{"formula": "CsPrTe3Zn", "sg": "Cmcm, #63", "xc": "r2SCAN", "bulk modulus B0 [GPa]": 18}
{"formula": "Al2Si2O7", "sg": "C2/c", "xc": "r2SCAN+rVV10", "theoretical energy band gap [eV]": 6.1}
{"formula": "Ag5Cd5Li2", "sg": "C2/m, #12", "xc": "r2SCAN+rVV10", "modulus of rigidity [GPa]": 25, "Young's modulus [GPa]": 68}
{"formula": "Ca4IrO6", "sg": "R-3c", "xc": "HSE06", "E_form [eV per atom]": -2.4}
{"formula": "wurtz-kesterite copper zinc germanium sulfide", "experiment": "Cu2ZnGeS4 (orthorhombic, Pmn21): band gap 2.1 eV", "xc": "DD-r2SCANH with spin-orbit coupling", "theoretical energy band gap [eV]": 2.0}
{"formula": "CuMgNaTe2", "sg": "P2/m, #10", "xc": "r2SCAN+rVV10", "theoretical energy band gap [eV]": 1.9}
{"formula": "La2NSb", "sg": "P21/m, #11", "xc": "r2SCAN", "E_form [eV per atom]": -1.6}
{"formula": "(110) Ni2Rh surface", "sg": "Immm, #71", "xc": "RPBE", "Ead of H using RPBE [eV]": -0.40, "RPBE-calculated adsorption energy E_ads for CH3 [eV]": 0.90, "E_ads(H) − E_ads(CH3) (RPBE) [eV]": -1.30}
{"formula": "(001) lead selenate surface", "sg": "P21/c, #14", "xc": "r2SCAN+rVV10", "surface energy per unit area [J m⁻²]": 0.4}
{"formula": "(10-1) S3SnTl surface", "sg": "P-1, #2", "xc": "r2SCAN", "surface energy per unit area [J m⁻²]": 0.2}
{"formula": "(150) Al4CaNi surface", "sg": "Cmcm, #63", "case": "spin polarisation off", "xc": "r2SCAN", "surface energy per unit area [J m⁻²]": 1.3}
{"formula": "N5Sc3Zr2", "sg": "Immm, #71", "xc": "r2SCAN", "density [g/cc]": 5.53, "E_coh [eV per atom]": 6.86, "density of states at the Fermi level [per eV per atom]": 0.196}
{"formula": "Nb3B4", "sg": "Immm", "case": "(001) surface", "xc": "r2SCAN", "surface energy per unit area [J m⁻²]": 3.2}
{"formula": "(101) calcium magnesium silicide surface", "sg": "Pnma, #62", "xc": "BEEF-vdW, on RPBE's structures", "ΔE_ads of H* (DFT, BEEF-vdW) [eV]": -0.71, "ΔE_CO* (BEEF-vdW) [eV]": -1.13, "BEEF-vdW adsorption energy of H relative to that of CO [eV]": 0.43}
{"formula": "(013) Bi3Cu4InO32W8 surface", "sg": "P-1, #2", "xc": "r2SCAN", "remark": "perhaps lowered by a distortion", "surface energy per unit area [J m⁻²]": 0.5}
{"formula": "(100) yttrium selenate surface", "sg": "Pbcn, #60", "xc": "r2SCAN", "surface energy per unit area [J m⁻²]": 0.5}
{"formula": "K2HfSe3", "sg": "Cmc21", "case": "(201) surface", "xc": "r2SCAN+rVV10", "surface energy per unit area [J m⁻²]": 0.4}
{"formula": "Al7CoGd8O24", "sg": "P-1, #2", "xc": "HSE06", "magnetic moment [μB per atom]": 0.0}
{"formula": "ordered CaSe0.5S0.5", "sg": "R-3m, #166", "xc": "r2SCAN+rVV10", "volume per atom [A^3/atom]": 24}
{"formula": "NOTi4", "sg": "I41md, #109", "xc": "r2SCAN, harmonic", "frequency of the lowest-lying optic mode at the Brillouin-zone centre (r²SCAN, imaginary taken as negative) [cm⁻¹]": 19, "highest q = 0 phonon frequency from the analytic part of the r2SCAN dynamical matrix [cm⁻¹]": 604, "lowest cell-doubling phonon frequency (r2SCAN, negative if imaginary) [cm⁻¹]": 129, "softest unstable phonon frequency calculated with the r2SCAN functional (negative, or 0 if there is none) [cm⁻¹]": 0, "phonon cutoff frequency from r2SCAN [cm⁻¹]": 611, "centre of gravity of the r²SCAN vibrational density of states [cm⁻¹]": 340}
{"formula": "F5ScSr", "sg": "C2/c, #15", "xc": "r2SCAN", "volume per atom [A^3/atom]": 12}
{"formula": "Heusler Co2SiV", "xc": "r2SCAN", "volume per atom [A^3/atom]": 11}
{"formula": "Y2ZrO5", "sg": "Pnma", "xc": "r2SCAN", "volume per atom [A^3/atom]": 14}
{"formula": "Zn3FeSn4P16O48", "sg": "P2", "xc": "r2SCAN", "E_form [eV per atom]": -2.1}
{"formula": "CuAu-ordered In0.5Ga0.5Sb", "xc": "r2SCAN+rVV10", "bulk modulus B0 [GPa]": 50}
{"formula": "Cu11La3", "sg": "Immm, #71", "xc": "r2SCAN+rVV10", "volume per atom [A^3/atom]": 17}
{"formula": "Cu18O36Sc17Ti", "sg": "P-3m1, #164", "xc": "r2SCANh", "remark": "the magnetic order is undecided", "magnetic moment [μB per atom]": 0.0}
{"formula": "Ba8C8F16O24RhZn7", "sg": "Pm, #6", "xc": "r2SCAN", "remark": "the magnetic order is undecided", "magnetic moment [μB per atom]": 0.0}
{"formula": "O6Si2Ti", "sg": "C2/c, #15", "xc": "r2SCAN+rVV10", "density [g/cc]": 3.20, "decomposition energy (negative if stable) [meV per atom]": 22, "E_coh [eV per atom]": 6.66}
{"formula": "BPbTi3", "sg": "Pm-3m, #221", "xc": "r2SCAN", "density [g/cc]": 7.37, "decomposition energy (negative if stable) [meV per atom]": 40, "E_coh [eV per atom]": 5.02, "density of states at the Fermi level [per eV per atom]": 0.63}
{"formula": "Hf5Si4", "sg": "P41212, #92", "case": "dilute-limit Fe incorporation", "xc": "r2SCAN", "enthalpy of solution of Fe [eV]": 0.49, "enthalpy of dissolution per Fe atom at saturation [eV]": 0.83, "lattice volume change per dissolved iron atom [Å^3]": -9.1}
{"formula": "CaCu2Al", "sg": "R-3m", "case": "(10-11) surface", "xc": "r2SCAN", "surface energy per unit area [J m⁻²]": 1.0}